Calculated properties

TiCoCu<sub>2</sub> in P4mm, No. 99 by MACE-MPA-0 (machine-learned potential) → lowest optical phonon frequency at Γ (imaginary shown as negative) 140.7 cm-1
Si2GeO6 in C222 by GGA-PBEsol → length of lattice vector a 5.143 angstrom, unit-cell edge length b 9.045 angstrom, cell length c 5.667 angstrom, density ρ 2.832 g/cm³, nearest-neighbor distance averaged over all atoms 1.630 angstrom, distance from oxygen to the closest atom in its first coordination shell 1.615 angstrom